Calculated properties

| Formula | Symmetry | observed | Functional | Remark | Result |
|---|---|---|---|---|---|
| tetragonal FePdPt intermetallic | P4/mmm, tetragonal | - | r2SCAN | - | volume 14.3 A^3/atom |
| demartinite (potassium hexafluorosilicate) | - | - | r2SCAN | - | ε∞ (r2SCAN) 1.87 |
| monoclinic copper oxide (Cu3O4) | P2_1/c, monoclinic | - | r2SCAN+rVV10 | - | highest magnetic moment on any atom 0.22 μ_B; saturation magnetization 0.13 T; magnitude of the spin polarisation P at the Fermi energy 56 %; energy of the lowest non-ferromagnetic order relative to the ferromagnetic state 9.9 meV per magnetic atom |
| orthorhombic lithium europium gallium sulfide (LiEuGaS3) | Cmcm, orthorhombic | - | r2SCAN+U, with Eu²⁺ and U = 5 eV | - | position of the lowest unoccupied 4f level (r2SCAN+U) 10.1 eV; highest filled 4f level in r2SCAN+U -0.3 eV |
| EuMoO4Br | C2/m | - | r2SCAN | the magnetic order is undecided | magnetization M 0.00 μB per atom |
| tetragonal zinc arsenide | P-4m2, tetragonal | Zn3As2 (tetragonal): band gap 0.93 eV (300 K) | HSE06 | - | theoretical energy band gap 0.00 eV |
| Ba2Sc2O5 | Pbam | - | r2SCAN | - | volume 15.6 A^3/atom |
| triclinic beryllium manganese aluminum oxide (BeMnAl2O6) | P-1, triclinic | - | r2SCAN+U, Reuss's bound at 300 K | - | r2SCAN+U Reuss bulk modulus BR at 300 K 217 GPa |
| cubic cesium lithium thallium chloride (Cs2LiTlCl6) | Fm-3m, cubic | - | HSE06 | - | theoretical minimum direct energy gap 2.88 eV |
| monoclinic PaCl3F2 | C2/m, monoclinic | - | HSE06 | - | theoretical energy band gap 4.10 eV |
| orthorhombic magnesium manganese chloride (MgMnCl4) | Fdd2, orthorhombic | - | r2SCAN+U | - | calculated density 2.75 g/cm^3; E_hull (compound itself excluded from the hull) 21 meV atom⁻¹ |
| GdAuSn | P63mc | - | r2SCAN | - | magnetization M 0.00 μB per atom |
| orthorhombic cerium titanium boride (CeTiB4) | Cmmm, orthorhombic | - | r2SCAN | - | theoretical energy band gap 0.00 eV |
| monoclinic holmium manganese nitride (HoMn3N3) | Cm, monoclinic | - | r2SCAN | 4f moments left out | highest magnetic moment on any atom 3.61 μ_B; saturation magnetization 0.00 T; magnitude of the spin polarisation P at the Fermi energy 0.0 % |
| BiCuSeCl2 | Pnma | - | r2SCAN+D4 | - | volume 23.1 A^3/atom |
| rhombohedral potassium iridium sulfide (KIrS2) | R-3m, rhombohedral | - | r2SCAN | - | volume 20.0 A^3/atom |